Computed values

Crystal; Theory; Remark; Energy of reaction with all species adsorbed separately [eV]
CH3C(O)O* → CH3CO* + O* on Ir(211); r2SCAN+rVV10//rev-vdW-DF2; not checked against measurements; -0.07